Computed values

[HSE06] calcium stannate [Cmcm, No. 63]: theoretical minimum direct energy gap = 4.33 eV
[r2SCAN] Hf3NbN4 [Pm-3m], (100) surface: surface energy γ = 1.62 J/m²
[r2SCAN] HfGa2Al [P4/mmm, No. 123]: total magnetic moment per atom = 0.00 μB per atom
[HSE06] Ag3InO6 [C2/m, No. 12]: theoretical minimum direct energy gap = 2.11 eV
[r2SCAN with independent particles and HSE06's gap, where absorption reaches 1 per μm] TaW2TcS8 [Cmcm, No. 63] (remark: by direct transitions alone, 0.89 eV above the indirect gap): optical absorption edge taken at α = 1 μm⁻¹ = 1.92 eV
[r2SCAN, harmonic] LiCaN [Pna21], element: Li: r2SCAN rms vibrational amplitude of Li per Cartesian direction at 298 K = 0.123 Å
[PBEsol] NiAs-type IrSb, (11-20) slab: work function Φ = 4.92 eV
[r2SCAN] BaCa2SbN [P6_3/mmc, No. 194], (10-10) slab: surface energy γ = 0.76 J/m²
[r2SCAN+rVV10] alpha-MoO3 [Pnma]: mass per unit volume = 4.83 g/cm3, energy above the lowest-energy combination of other phases = 24 meV atom⁻¹, cohesion energy = 5.71 eV atom⁻¹ [measured: density = 4.72 g/cm³ (molybdite), cohesive energy = 5.5367 eV per atom (rhombic, 0 K)]
[HSE06 with spin-orbit coupling] SnBiAsS [R3m, No. 160]: E_g (HSE06+SOC) = 0.00 eV
[HSE06] GdB3O6 [Cc]: theoretical minimum direct energy gap = 6.52 eV
[r2SCAN] LiNi2Al [Fm-3m, No. 225], (110) slab: surface energy γ = 1.62 J/m²